Computed values

[r²SCAN] Co3S4 (tricobalt tetrasulfide) (Fd-3m, #227), (311) slab, Co termination above 3 S: work function = 5.1 eV
[r²SCAN] Sc2Nb (C2/m, #12), (100) slab, Sc termination above ScNb: work function = 3.8 eV
[r²SCAN] alpha-V5As3, (101) slab, V termination above As: work function = 4.1 eV
[r2SCAN+rVV10] cubic BaPtAs, (100) slab, Pt termination above Ba: work function = 2.9 eV